Computed values

We ran DD-r²SCAN on C at the O position in baddeleyite-type HfO2 (on the O site with 3 Hf neighbours at a mean 2.08 Å, net spin 1 μB at charge +5 and 0 μB at charge +4) (remark: it has rearranged away from the named sites; one charge is never the lowest (negative U); other motions may carry the capture; one vibration describes it poorly; from an extrapolated curve; such barriers missed their lab check, and real ones can be far lower) and found that its Marcus barrier for electron capture in charge state +5 is 0.30 eV. We ran scalar-relativistic LDA on an isolated system of one neutral nickel atom and one neutral molybdenum atom (lowest electronic state found, classical scattering by the repulsive part of the potential, by centre-of-mass energy) (remark: not checked against measurements) and found that its transport cross-section σtr at E = 100 eV is 3.66 Å², its transport cross-section σtr at E = 300 eV is 2.37 Å², its transport cross-section σtr at E = 1000 eV is 1.36 Å² and its transport cross-section σtr at E = 3000 eV is 0.735 Å².